Simulation summary

At the transition-state theory on rev-vdW-DF2//r2SCAN+rVV10 level, the reaction C8H20NSi* → CH2* + C7H18NSi* at a full inhibitor layer of butyl(dimethylamino)dimethylsilane (bound by SiMe2(nBu)(NMe2) → SiC8H20N* + ½ H2; 1.3 per nm²) on clean (111) facet of Cu (1.48 nm² supercell) (remark: r2SCAN+rVV10 missed its lab check on layers' densities and losses; an unconfirmed saddle; faster ways of decomposing weren't searched; other bonds change too; the product can fall back, so it assumes a further step that takes 1 s; the products may lie far above their lowest places; the saddle may be that of another motion; with estimated vibrations) shows a log10 of the net rate per site in s⁻¹, ignoring competing reactions (150 °C) of -13.7, a log10 of the net rate per site in s⁻¹, ignoring competing reactions (250 °C) of -11.1, a log10 of the net rate per site in s⁻¹, ignoring competing reactions (350 °C) of -9.3 and a log10 of the net rate per site in s⁻¹, ignoring competing reactions (450 °C) of -8.0.
According to transition-state theory on optB88-vdW//r2SCAN+rVV10, the reaction O-H* + Si2H6 → O-SiH3* + SiH4 on amorphous HfO2 film surface with an areal OH density of 6.7/nm² (1.19 nm² surface unit cell, gas-phase pressure of 10 Pa) (remark: r2SCAN+rVV10 missed its lab check on sticking probabilities; one patch of a glass that a learned potential made; with estimated vibrations) has a log10 of the net rate per site in s⁻¹, ignoring competing reactions (150 °C) of -5.2, a log10 of the net rate per site in s⁻¹, ignoring competing reactions (250 °C) of -4.3, a log10 of the net rate per site in s⁻¹, ignoring competing reactions (350 °C) of -3.6 and a log10 of the net rate per site in s⁻¹, ignoring competing reactions (450 °C) of -3.2.
At the transition-state theory on optB88-vdW//r2SCAN+rVV10 level, the reaction C4H7O* + H2 → butanal + H* at a full inhibitor layer of butanal (bound by butanal → C4H7O* + ½ H2; 5.6 per nm²) on clean TiN(100) surface (1.78 nm² surface unit cell, gas-phase pressure of 10 Pa) (remark: r2SCAN+rVV10 missed its lab check on layers' densities and losses; the loss may only thin the layer) shows a log10 of the net rate per site in s⁻¹, ignoring competing reactions (150 °C) of -12.4, a log10 of the net rate per site in s⁻¹, ignoring competing reactions (250 °C) of -8.3, a log10 of the net rate per site in s⁻¹, ignoring competing reactions (350 °C) of -5.7 and a log10 of the net rate per site in s⁻¹, ignoring competing reactions (450 °C) of -3.8.
According to transition-state theory on rev-vdW-DF2//r2SCAN+rVV10, the reaction [C8H17S]* + HfCp(NMe2)3 → NMe2* + [C8H17S]Hf(C5H5)(NMe2)2 (HfCp(NMe2)3 = (cyclopentadienyl)tris(dimethylamido)hafnium) at a full inhibitor layer of 1-octanethiol (bound by OctSH → C8H17S* + ½ H2; 6.1 per nm²), less one molecule per cell, on bare W(110) (1.48 nm² cell, gas at 10 Pa) (remark: not checked against measurements; an inhibitor lifts off the surface, over an unknown barrier; from a constrained structure, not a true saddle; the final products' energy is unknown; with estimated vibrations) has a log10 of the net rate per site in s⁻¹, ignoring competing reactions (150 °C) of -81.1, a log10 of the net rate per site in s⁻¹, ignoring competing reactions (250 °C) of -67.0 and a log10 of the net rate per site in s⁻¹, ignoring competing reactions (350 °C) of -57.4.
At the transition-state theory on r2SCAN+rVV10 level, the reaction [C6H5N]H* + Hf(NMe2)4 → [C6H5N]Hf(NMe2)3* + HNMe2 (Hf(NMe2)4 = tetrakis(dimethylamido)hafnium) at a full inhibitor layer of aniline (bound by aniline → C6H6N* + H*; 1.4 per nm²) on dried non-crystalline SiO2 featuring exposed, strained Si sites and free OH groups at an areal density of 1.4 nm⁻² (1.45 nm² surface unit cell, gas-phase pressure of 10 Pa) (remark: not checked against measurements; a higher saddle may lie on the way; an unconfirmed saddle; one patch of a glass that a learned potential made; the slab has a lower form; with estimated vibrations) shows a log10 of the net rate per site in s⁻¹, ignoring competing reactions (150 °C) of -5.4, a log10 of the net rate per site in s⁻¹, ignoring competing reactions (250 °C) of -3.0 and a log10 of the net rate per site in s⁻¹, ignoring competing reactions (350 °C) of -3.3.
At the transition-state theory on r2SCAN+rVV10 level, the reaction CoCp2 → C10H9Co* + H* (by C-H scission; CoCp2 = bis(cyclopentadienyl)cobalt) at a full inhibitor layer of aniline (bound by aniline → C6H6N* + ½ H2; 1.9 per nm²), less one molecule per cell, on clean (0001) facet of Ru (1.57 nm² surface unit cell, gas-phase pressure of 10 Pa) (remark: not checked against measurements; assumes that the H is carried off; with estimated vibrations) shows a log10 of the net rate per site in s⁻¹, ignoring competing reactions (150 °C) of 4.3, a log10 of the net rate per site in s⁻¹, ignoring competing reactions (250 °C) of 4.2 and a log10 of the net rate per site in s⁻¹, ignoring competing reactions (350 °C) of 4.2.
At the transition-state theory on rev-vdW-DF2//r2SCAN+rVV10 level, the reaction [C4H9S]* + Hf(NMe2)4 → NMe2* + [C4H9S]Hf(NMe2)3 (Hf(NMe2)4 = tetrakis(dimethylamido)hafnium) at a full inhibitor layer of butanethiol (bound by BuSH → C4H9S* + ½ H2; 7.0 per nm²) on clean (111) facet of Rh (0.99 nm² surface unit cell, gas-phase pressure of 10 Pa) (remark: not checked against measurements; a surface atom is drawn up, over an unknown barrier; an inhibitor lifts off the surface, over an unknown barrier; from a constrained structure, not a true saddle; its electronic state is in doubt; r2SCAN+rVV10's magnetism here may be an artefact; the final products' energy is unknown; with estimated vibrations) shows a log10 of the net rate per site in s⁻¹, ignoring competing reactions (150 °C) of -45.1, a log10 of the net rate per site in s⁻¹, ignoring competing reactions (250 °C) of -37.8 and a log10 of the net rate per site in s⁻¹, ignoring competing reactions (350 °C) of -32.8.
According to transition-state theory on optB88-vdW//r2SCAN+rVV10, the reaction Ge-H* + Ru(tmm)(CO)3 → Ge-Ru(CO)3(tmm·H)* (Ru(tmm)(CO)3 = tricarbonyl(trimethylenemethane)ruthenium) on Si0.5Ge0.5(100)-(2×1) slab with one H adsorbed on each atom of the surface dimers (1.22 nm² surface unit cell, gas-phase pressure of 10 Pa) (remark: r2SCAN+rVV10 missed its lab check on sticking probabilities; a higher saddle may lie on the way; an unconfirmed saddle; from a constrained structure, not a true saddle; one random arrangement of the alloy) has a log10 of the net rate per site in s⁻¹, ignoring competing reactions (150 °C) of -10.1, a log10 of the net rate per site in s⁻¹, ignoring competing reactions (250 °C) of -8.1, a log10 of the net rate per site in s⁻¹, ignoring competing reactions (350 °C) of -6.7 and a log10 of the net rate per site in s⁻¹, ignoring competing reactions (450 °C) of -6.7.